Within r²SCAN ΔSCF on r²SCAN+rVV10 geometries, a C atom (bonded to 3 H and Al; one of 2 alike) of intact adsorbed AlMe2Cl on silylated SiO₂ (α-cristobalite, (101) face) with 2.4 –OSi(CH₃)₃ and 2.4 residual OH per nm² (surface concentration Γ = 0.61 nm⁻²) (remark: its lab check passed, but had no case like this; one of several forms of this termination) is found to have a core-level C 1s binding energy (from the vacuum level of the adsorbate-free surface, calibrated to one measured line) of 288.03 eV.